Simulation summary

HSE06 hybrid DFT gives a Si dangling bond (backed by three Si, a centre of the Pb family) with added Cl near the interface of structural model 3 of the Si(001)/SiO₂ interface (0.9 Å into the Si from interface 1) (remark: one site in one model; shallow levels aren't counted; a lower structure may be missing) a stable charge q for EV ≤ EF ≤ EC of Si of 0.00 e.